Within r2SCAN, an ordered alloy formed by replacing 1 out of every 8 Si atoms with As in Si [Fd3̄m, No. 227] (cell formula Si₇As, SG P4̄3m, charge 0, tensile axis [111], other σ_ij = 0) is found to have an energy relative to the unstrained structure at 1% tensile strain of 0.8 meV atom⁻¹, an energy relative to the unstrained structure at 2.5% tensile strain of 4.7 meV atom⁻¹, an energy relative to the unstrained structure at 5% tensile strain of 18.5 meV atom⁻¹, an energy relative to the unstrained structure at 7.5% tensile strain of 42.0 meV atom⁻¹, an energy relative to the unstrained structure at 10% tensile strain of 73.8 meV atom⁻¹ and an energy relative to the unstrained structure at 12.5% tensile strain of 110.9 meV atom⁻¹.

hexagonal AlN [P6₃mc, No. 186] (hexagonal wurtzite, shear plane (112̄0), shear direction [0001], cell otherwise free to deform) was studied in r2SCAN, where its energy increase ΔE relative to the unsheared crystal at 1.4% shear strain equals 0.8 meV atom⁻¹, its energy increase ΔE relative to the unsheared crystal at 3.5% shear strain equals 4.9 meV atom⁻¹, its energy increase ΔE relative to the unsheared crystal at 7% shear strain equals 19.6 meV atom⁻¹, its energy increase ΔE relative to the unsheared crystal at 10.5% shear strain equals 44.0 meV atom⁻¹, its energy increase ΔE relative to the unsheared crystal at 14% shear strain equals 77.6 meV atom⁻¹ and its energy increase ΔE relative to the unsheared crystal at 17.5% shear strain equals 120.0 meV atom⁻¹.